Calculated properties

| crystal | symmetry | system | method | remark | result |
|---|---|---|---|---|---|
| C4H9NO4Se | Pc | at 3 GPa | r²SCAN+D3(BJ)-ATM | - | mean atomic volume 8.6 Å3/atom |
| InGaSSe | R3m | -0.8% biaxial strain in the (0001) plane | rVV10 | doubtful: the gap is so narrow that the bands may be inverted | CBM effective mass 0.08 m_0 |
| KScBi2O6 | R3 | R3 ordered phase, 25% dissimilar pairs | HSE | - | unit-cell edge length a 5.811 Å; c lattice constant 14.62 Å; density 6.966 g/cc; nearest-neighbor distance averaged over all atoms 2.144 Å |
| TmMn2Ge2 | I4/mmm | under biaxial strain of +3% in the (110) plane, other dimensions fixed | rMS-RPBEl | - | net spin moment 1.22 μ_B/atom |
| Zr3AlN | Cmcm | - | HSE | - | mean atomic volume 17.3 Å3/atom |
| hexagonal close-packed Ru | - | - | GGA-PBEsol | - | density of states within about 0.2 eV of the Fermi energy 0.767 states/eV per atom; average electron speed at the Fermi level 7.054 10⁵ m/s |
| Ca2MgNi4Al3 | P-4m2 | uniaxially strained by +1.6% along [001] | WC | doubtful | density of states within about 0.2 eV of the Fermi energy 0.607 states/eV per atom |
| BaZn2Si | R3m | - | MACE-MPA-0 (machine-learned potential) | - | formation energy -0.19 eV per atom |